[r2SCAN] PdAlSi (F-43m): theoretical density = 5.53 g/cm³, decomposition energy (negative if stable) = 120 meV/atom, energy of cohesion = 4.62 eV atom⁻¹, DOS(EF) = 0.32 per eV per atom
[r2SCAN] CsPd4TeSe (Amm2): theoretical density = 7.58 g/cm³, decomposition energy (negative if stable) = 48 meV/atom, energy of cohesion = 3.62 eV atom⁻¹, DOS(EF) = 0.56 per eV per atom
[r2SCAN+rVV10] Cs2Ba14Ti2O17 (P4/nmm): theoretical density = 4.67 g/cm³, decomposition energy (negative if stable) = 31 meV/atom, energy of cohesion = 5.37 eV atom⁻¹, DOS(EF) = 0.16 per eV per atom
[r2SCAN] Ac2GaN3 (C2/c): theoretical density = 9.21 g/cm³, decomposition energy (negative if stable) = -71 meV/atom, energy of cohesion = 5.19 eV atom⁻¹
[r2SCAN] HfNb2C3 (P6_3/mmc): theoretical density = 9.54 g/cm³, decomposition energy (negative if stable) = 70 meV/atom, energy of cohesion = 7.74 eV atom⁻¹, DOS(EF) = 0.28 per eV per atom
[r2SCAN] Sn4B2O11 (P2/c): theoretical density = 5.73 g/cm³, decomposition energy (negative if stable) = 68 meV/atom, energy of cohesion = 5.33 eV atom⁻¹
[PBEsol] Ca2ZnGeO5 (Pnma): theoretical density = 4.30 g/cm³, decomposition energy (negative if stable) = 166 meV/atom, DOS(EF) = 0.03 per eV per atom
[HSE06] ErCuO2 (I4_1/amd): theoretical density = 8.45 g/cm³, decomposition energy (negative if stable) = 172 meV/atom
[r2SCAN+rVV10] AgI (F-43m): theoretical density = 5.63 g/cm³, decomposition energy (negative if stable) = 22 meV/atom, energy of cohesion = 2.56 eV atom⁻¹; vs experiment: density 5.67 g/cm³ (miersite, calculated from X-ray cell); AgI (phase not stated): cohesive energy 2.3 eV per atom
[r2SCAN+rVV10] Sr5Nb2O10 (C2): theoretical density = 5.26 g/cm³, decomposition energy (negative if stable) = 25 meV/atom, energy of cohesion = 6.24 eV atom⁻¹
[r2SCAN+rVV10] Sn4Te3S (R3m): theoretical density = 5.89 g/cm³, decomposition energy (negative if stable) = 46 meV/atom, energy of cohesion = 3.32 eV atom⁻¹, DOS(EF) = 0.02 per eV per atom
[r2SCAN] Cs5InTa6F36 (P1): theoretical density = 4.93 g/cm³, decomposition energy (negative if stable) = 1 meV/atom, energy of cohesion = 5.24 eV atom⁻¹